Computed values

Fe2PtPd (Pmmm), (110) surface, 4.3 Å film | WC | electronic DOS in a window of about ±0.2 eV centered on the Fermi energy 0.836 states/eV per atom | spin polarization P close to the Fermi level -64.83 % | max. atomic spin moment m_s 3.071 μB
ordered In0.5Ga0.5Se (P3m1) | PBE+D3(BJ) | electron effective mass m* 0.08 m_e
SnZnSeTe (R3m), (11-20) surface, 6.1 Å film | DFT (PBEsol) | ionisation energy 4.56 eV
Co2NiSi6 (P-3m1), neutral N interstitial, 36-atom cell | DFT (PBE) | electronic DOS in a window of about ±0.4 eV centered on the Fermi energy 0.225 states/eV per atom